Sr3LuGaO6 in R-3c by HSEsol → computed min. direct gap 5.21 eV, computed band gap with SOC 5.18 eV, theoretical density 6.72 g/cc, energy above the lowest-energy combination of other phases 8 meV/atom
BaMg3GeBiI in P-3m1 by hybrid DFT (HSE06) → computed min. direct gap 1.23 eV
monoclinic Ti3GaTl9O12 in Pm by hybrid DFT (HSE06) → computed min. direct gap 2.43 eV, computed band gap with SOC 2.25 eV
trigonal Ge3B7As3N7 in P-3 by hybrid DFT (HSE06) → computed min. direct gap 2.02 eV, computed band gap with SOC 1.69 eV
orthorhombic SnCrNaO4 in Pmc21 by hybrid DFT (HSE06) → computed min. direct gap 3.78 eV
monoclinic GaMgSiN3 in P21 by hybrid DFT (HSE06) → computed min. direct gap 4.89 eV, computed band gap with SOC 4.82 eV, theoretical density 4.20 g/cc, energy above the lowest-energy combination of other phases 15 meV/atom
tetragonal MgCs2GeTe2Se2 in P-421m by HSE06+D3 → computed min. direct gap 2.08 eV, computed band gap with SOC 1.82 eV, theoretical density 4.92 g/cc, energy above the lowest-energy combination of other phases 47 meV/atom
monoclinic TiO2 in C2/m by r2SCANh → computed min. direct gap 3.80 eV, theoretical density 3.75 g/cc, energy above the lowest-energy combination of other phases 31 meV/atom; vs measured: TiO2 (anatase, I41/amd): smallest direct gap = 3.5 eV; TiO2 (phase not stated): density = 4 g/cm³
Mg2CoAl3O8 in R-3m by hybrid DFT (HSE06) → computed min. direct gap 4.70 eV
MgAl3As3Te in P3m1 by hybrid DFT (HSE06) → computed min. direct gap 1.61 eV, computed band gap with SOC 0.89 eV
cubic Sr3SbBr3 in I4132 by hybrid DFT (HSE06) → computed min. direct gap 2.36 eV
triclinic PtKCsTe2Se in P-1 by hybrid DFT (HSE06) → computed min. direct gap 1.61 eV, computed band gap with SOC 1.56 eV
orthorhombic CdSiN2 in Pna21 by hybrid DFT (HSE06) → computed min. direct gap 3.39 eV, computed band gap with SOC 2.85 eV
rhombohedral TaGaPbSrO6 in R3 by hybrid DFT (HSE06) → computed min. direct gap 5.01 eV, computed band gap with SOC 4.35 eV
orthorhombic Sr2NaSbO4 in Pmn21 by DFT (r2SCAN) → computed min. direct gap 3.13 eV
Cs2LiGe3As in P213 by hybrid DFT (HSE06) → computed min. direct gap 2.29 eV, computed band gap with SOC 2.26 eV, theoretical density 4.22 g/cc, energy above the lowest-energy combination of other phases 37 meV/atom
cubic ZnNa2F4 in Fd-3m by hybrid DFT (HSE06) → computed min. direct gap 7.23 eV
rhombohedral Ba2TlF5 in R3m by r2SCAN+rVV10 → computed min. direct gap 2.80 eV
trigonal CdPbTeO6 in P312 by hybrid DFT (HSE06) → computed min. direct gap 2.59 eV, computed band gap with SOC 2.18 eV
Si(CN2)2 in Pn-3m by hybrid DFT (HSE06) → computed min. direct gap 5.57 eV, theoretical density 1.23 g/cc, energy above the lowest-energy combination of other phases 235 meV/atom
trigonal Sn3Zn10O13 in P-3m1 by hybrid DFT (HSE06) → computed min. direct gap 2.85 eV
rhombohedral Cd2Ca3As2Se2 in R-3m by hybrid DFT (HSE06) → computed min. direct gap 1.96 eV
tetragonal ScBiO4 in P4/m by hybrid DFT (HSE06) → computed min. direct gap 2.47 eV
Se48S7 in C2 by hybrid DFT (HSE06) → computed min. direct gap 2.70 eV, computed band gap with SOC 2.55 eV, theoretical density 3.51 g/cc, energy above the lowest-energy combination of other phases 4 meV/atom
RhSnCl5 in P212121 by hybrid DFT (HSE06) → computed min. direct gap 3.26 eV
Ag2GeBr4 in Cm by hybrid DFT (HSE06) → computed min. direct gap 2.08 eV, theoretical density 4.94 g/cc, energy above the lowest-energy combination of other phases 71 meV/atom
triclinic Ti4Sb2S11 in P-1 by hybrid DFT (HSE06) → computed min. direct gap 0.68 eV, computed band gap with SOC 0.65 eV
KNaGa2O4 in C2221 by hybrid DFT (HSE06) → computed min. direct gap 4.56 eV, computed band gap with SOC 4.56 eV, theoretical density 3.75 g/cc, energy above the lowest-energy combination of other phases 35 meV/atom
orthorhombic PtBaO3 in Pnma by hybrid DFT (HSE06) → computed min. direct gap 3.76 eV
monoclinic CrFeLi2O4 in C2/m by hybrid DFT (HSE06) → computed min. direct gap 2.58 eV, theoretical density 4.35 g/cc, energy above the lowest-energy combination of other phases 17 meV/atom
rhombohedral Bi2Ba4S7 in R-3m by hybrid DFT (HSE06) → computed min. direct gap 1.45 eV
rhombohedral CrGaO3 in R-3 by hybrid DFT (HSE06) → computed min. direct gap 5.14 eV, theoretical density 5.84 g/cc, energy above the lowest-energy combination of other phases 24 meV/atom